Calculated properties

hexafluoroacetylacetone (enol) adsorbed on α-cristobalite SiO2(101) with 4.9 Si-CH3 per nm², molecular adsorption, coverage 0.61 nm⁻² by HSE06-D3//r²SCAN+rVV10 (remark: not checked against measurements) -> electronic adsorption energy ΔE_ads, exothermic negative -0.38 eV
Ir [Fm-3m], free-standing 0.77 nm thick (100) film, 4 atomic layers, with 6.7 F atoms/nm² adsorbed in an ordered layer on the top face by RPBE on rescaled r²SCAN geometries -> density of states at the Fermi energy per conductor atom 1.43 states/(eV atom)
non-crystalline InGaZnO4 formed by cooling at 270 kelvin per picosecond, O atom (bonded to 2 Ga and 1 Zn at 1.83 to 1.96 Å), melt-quench model no. 3, without defects by r²SCAN with semicore states (remark: such values missed their lab check; a learned potential made the glass) -> ¹⁷O NMR quadrupolar coupling parameter C_Q 5.04 MHz
amorphous HfO2 with 6.7×10¹⁴ OH/cm², reaction O-H* + HfCpCl3 → O-HfCl3* + CpH (HfCpCl3 = trichloro(cyclopentadienyl)hafnium) at a full inhibitor layer of (dimethylamino)trimethylsilane (bound by SiMe3(NMe2) + H* → SiC3H9* + C2H7N; 2.5 per nm²), at a gas pressure of 10 Pa, in a 1.19 nm² simulation cell by transition-state theory on ωB97M-V//r²SCAN+rVV10 (remark: not checked against measurements; one patch of a glass that a learned potential made; with estimated vibrations) -> decadic logarithm of the rate coefficient in s⁻¹ for reaction out of the adsorbed state at 250 °C -3.1
Ru(0001) + 4.0 Cl nm⁻² (terrace), etch step *RuO2Cl + *Cl → RuO2Cl2(g) (the Ru is an adatom, and takes Cl from the terrace), periodic surface cell, 1.01 nm² in area by RPBE//r²SCAN+rVV10 (remark: not checked against measurements; a higher saddle may lie on the way) -> E_act 0.66 eV, reverse barrier height referenced to the adsorbed products 0.21 eV, overall activation barrier including product desorption (maximum energy increase from any state to a subsequent one) 3.45 eV
CH3CH2CH2 adsorbed on the Mo(111) surface by rev-vdW-DF2 -> adsorbate net charge from Bader charge analysis -0.52 e, ΔΦ upon adsorption (1 adsorbate per 1.2 nm²) -0.35 eV, maximum harmonic vibrational wavenumber of the adsorbate 3009 cm-1
sapphire (Al2O3), H_i-O_i, charge +1, atom: O with 1 O at 1.46 Å and 2 Al at 1.86 to 1.99 Å, part of the defect by PBEsol ΔSCF on r²SCAN geometries (remark: such values missed their lab check) -> change in oxygen 1s binding energy from its perfect-crystal value 2.51 eV
Si-doped t-HfO2 (P42/nmc, 3.12% Si on cation sites), zero pressure, one Hf31SiO64 SQS by DFT (r2SCAN) (remark: not checked against measurements; the tetragonal cell has distorted in this method) -> pseudocubic lattice parameter, shortest axis 5.059 angstrom, bpc (apc ≤ bpc ≤ cpc) 5.093 angstrom, maximum pseudocubic lattice parameter 5.247 angstrom
reaction Ti(N(CH3)2)4(g) + 3/2 [AlCl3]2(g) + 5/2 H2(g) → Al3Ti(s) + 4 CH3NCH2(g) + 9 HCl(g) by optB88-vdW//rev-vdW-DF2 (remark: this method missed its lab check, putting depositions too far uphill) -> electronic energy change of the reaction, ΔE 16.92 eV, reaction free energy at 200 °C with each gas at 1 bar 10.72 eV, reaction free energy at 300 °C with each gas at 1 bar 9.58 eV, reaction free energy at 400 °C with each gas at 1 bar 8.44 eV
dissociation of adsorbed Al(CH3)3 into adsorbed Al(CH3)2 and CH3 on Al-terminated θ-CuAl2(001) with 1.6 preadsorbed acetylacetonate ligands per nm², 1.83 nm² cell, acac: acetylacetonate by rev-vdW-DF2 (remark: this method missed its lab check on clean surfaces' barriers; the surface itself rearranges) -> activation energy (Ea) relative to the adsorbed reactant state 0.35 eV
rock salt Al0.75Sc0.25N with Ca on 4.17% of the cation sites and Zr on 4.17% of the cation sites, stress-free, one quasi-random Al32Sc12Zr2Ca2N48 cell by HSE06 on r²SCAN+rVV10 geometries (remark: not checked against measurements) -> ΔE_VBM with respect to the wurtzite phase (aligned at anion sites) 1.02 eV, conduction-band offset relative to the wurtzite phase, aligned at the anions -0.70 eV
NH2/NH-terminated amorphous Si3N4 (4.3 NH2/nm², 4.3 NH/nm²), reaction NH2* + BuSH → SBu* + NH3 (BuSH = butanethiol), at a gas pressure of 10 Pa, in a 1.16 nm² simulation cell by transition-state theory on ωB97M-V//r²SCAN+rVV10 (remark: r2SCAN+rVV10 missed its lab check on sticking probabilities; its edge-sharing tetrahedra may be unusually reactive; one patch of a glass that a learned potential made; the slab has a lower form) -> activation energy for reaction out of the adsorbed state from the Arrhenius equation at 250 °C 1.13 eV, decadic logarithm of the rate coefficient in s⁻¹ for reaction out of the adsorbed state at 250 °C 0.7, log10 of the rate constant of the reverse reaction in s⁻¹ at 250 °C 0.9, log10 of the reactive sticking probability at 250 °C -10.2
fcc Cu Σ13 (431)[-111] symmetric tilt GB with Mn at the boundary, substitutional at Cu site, 1.02 solute atoms/nm² by PBEsol + Landauer transport (remark: the same calculation in r2SCAN missed its lab check on pure metals' clean boundaries; the functionals differ widely on the added resistance; what a magnetic solute adds depends strongly on the functional; may not be converged) -> spin-up channel area-specific resistance 0.298 fΩ m², AR_↓ 0.382 fΩ m²
AlN(0001) with 75% of the surface Al atoms bearing NH2 and 25% bearing NH3, reaction N-H* + MoO2Br2 → N-MoOBr2(OH)*, at a gas pressure of 10 Pa, in a 1.00 nm² simulation cell by transition-state theory on HSE06-D3(BJ)//r²SCAN+rVV10 (remark: r2SCAN+rVV10 missed its lab check on sticking probabilities; a lower path may exist; a proton moves first, over the path's highest saddle; includes a surface proton's move; other bonds change too; the polar slab has an unscreened field; the product can fall back, so it assumes a further step that takes 1 s; with estimated vibrations) -> log10 of the net rate per site in s⁻¹ at 150 °C, ignoring competing reactions 1.1, log10 of the net rate per site in s⁻¹ at 250 °C, ignoring competing reactions -1.9, log10 of the net rate per site in s⁻¹ at 350 °C, ignoring competing reactions -3.9, log10 of the net rate per site in s⁻¹ at 450 °C, ignoring competing reactions -5.3
polar o-phase (Pca21) ZrO2 (100) film with 4 layers of metal ions and vacuum on both sides, clean slab with relaxed in-plane lattice vectors, areas from the initial (as-cut) cell, polar axis along [001] by one-shot HSE06 on r²SCAN+rVV10 orbitals and geometries (remark: not checked against measurements) -> γ_surf (mean of both faces) 1.70 J/m2, energy with respect to the bulk monoclinic (P21/c) phase 746.8 meV per cation, bulk energy difference ΔE, parent phase minus monoclinic (P21/c) phase 62.4 meV per cation
surface reaction CH2CC_ads → CHCC_ads + H_ads on IrAl(110), Al/Ir termination by RPBE//rev-vdW-DF2 (remark: not checked against measurements) -> reaction energy with each species adsorbed separately 0.70 eV
Si(110) at 1 ML H coverage (one H on every top-layer Si), AsH3 adsorbed, 1.25 nm² of surface per supercell by transition-state theory on optB88-vdW//r²SCAN+rVV10 (remark: not checked against measurements) -> common logarithm of k_des in s⁻¹ for the molecularly adsorbed species leaving intact at 150 °C 12.7, common logarithm of k_des in s⁻¹ for the molecularly adsorbed species leaving intact at 250 °C 12.9, common logarithm of k_des in s⁻¹ for the molecularly adsorbed species leaving intact at 350 °C 13.1, common logarithm of k_des in s⁻¹ for the molecularly adsorbed species leaving intact at 450 °C 13.1
OH/4H-SiC(0001) (1 ML, Si on-top sites), band of the antisymmetric Si-O stretch of O bonded to two Si (one mode per cell) at the reacting site after the step O-H* + SiMe3(NMe2) → O-SiMe3* + HNMe2, computational cell 1.0 nm² in area by DFT-PBEsol (remark: an idealized termination; the product may have lower forms) -> ω_harm 1021 cm-1
Si-doped t-HfO2 (P42/nmc, 9.38% Si on cation sites), zero pressure, one Hf29Si3O64 SQS by DFT-PBEsol (remark: the same calculation in r2SCAN+rVV10 missed its lab check; the tetragonal cell is distorted, and is tetragonal only on average) -> mean static dielectric constant at fixed strain 31.8, smallest eigenvalue of the static εr tensor at zero strain change 18.8, intermediate principal value of the clamped static dielectric tensor 35.7, highest principal static k value at fixed strain 40.7
AuCu3-type YSn3 by DFT (r2SCAN) (remark: not checked against measurements; the phonons aren't converged) -> resistivity–mean free path product, constant-λ approximation 9.11 ×10⁻¹⁶ Ω m²
an isolated pair of neutral O and Cs atoms, lowest electronic state found, relative to the separate atoms by scalar-relativistic PBE0 (remark: not checked against measurements) -> pair potential V(r) at r = 1.1 Å 41.41 eV, pair potential V(r) at r = 1.2 Å 23.61 eV, pair potential V(r) at r = 1.3 Å 12.91 eV, pair potential V(r) at r = 1.4 Å 6.543 eV, pair potential V(r) at r = 1.5 Å 2.754 eV, pair potential V(r) at r = 1.6 Å 0.475 eV
interstitial H near the interface of amorphous ZrO2 on amorphous SiO2, 0.8 Å into the amorphous SiO2 from interface 1, bonded to 1 O at charge +1, bonded to 1 Zr at charge -1, Fermi level at the VBM of amorphous ZrO2, against H2 molecules by HISS (remark: one site in one model; its depth differs with its charge; not checked against measurements) -> formation energy, charge state +1 -3.70 eV
ordered In0.125Al0.875N [Cm], Li_i center, ordered alloy, Li chemical potential of -0.84 eV with respect to elemental lithium by r²SCAN with HSE06 band edges (remark: a lower state may be missing; not checked against measurements) -> defect formation energy of the +1 charge state for EF at the valence band edge -0.94 eV, defect formation energy E^f for a mid-gap Fermi level 1.32 eV
SiO2 on Si(001) (model 2), Si atom (bonded to 1 H at 1.50 Å, 2 O at 1.64 Å and 1 Si at 2.28 Å; bonded to the added H; 0.4 Å into the amorphous SiO2 from the interface) at interstitial H (charge 0; spin moment 1 μB; 0.1 Å into the Si from the interface) in a stack by PBEsol ΔSCF on HSE06 geometries (remark: atoms' shifts narrowly missed their lab check; one small model of the interface; the mean of any spin-split line; the frozen core made Si's shifts 12% too large in test molecules; includes this model's interface dipole) -> ΔEB(Si 2p) referenced to the mean EB inside the Si without the defect 1.66 eV